{"compound": "Ni2CoLa2", "space_group": "C2/m, #12", "method": "DFT-r2SCAN", "E_f [eV per atom]": -0.13}
{"compound": "InIrRhTi", "space_group": "I-4m2, #119", "method": "DFT-r2SCAN", "E_f [eV per atom]": -0.73}
{"compound": "KSe3", "space_group": "C2, #5", "method": "r²SCAN+rVV10", "E_f [eV per atom]": -0.54}
{"compound": "Ru2HgKO8", "space_group": "P-1, #2", "method": "DFT-r2SCAN", "E_f [eV per atom]": -0.92}
{"compound": "In(IO3)3", "space_group": "P63", "method": "DFT-r2SCAN", "E_f [eV per atom]": -0.59}
{"compound": "YNiGe3", "space_group": "Cmmm", "method": "DFT-r2SCAN", "E_f [eV per atom]": -0.61}
{"compound": "C16H17NO4S2", "space_group": "P-1, #2", "method": "r²SCAN+rVV10", "E_f [eV per atom]": -0.20}
{"compound": "AgCu4Nd", "space_group": "F-43m, #216", "method": "DFT-r2SCAN", "E_f [eV per atom]": -0.18}
{"compound": "SrMg2Ga2", "space_group": "I4/mmm", "method": "DFT-r2SCAN", "E_f [eV per atom]": -0.39}
{"compound": "Cd3AsCl3", "space_group": "Pnma", "method": "r²SCAN+rVV10", "E_f [eV per atom]": -0.96}
{"compound": "AgTl2CsTe2", "space_group": "Pmc21, #26", "method": "r²SCAN+rVV10", "E_f [eV per atom]": -0.52}
{"compound": "UCdNa2Br8", "space_group": "P2/m, #10", "method": "r²SCAN+U", "E_f [eV per atom]": -1.51}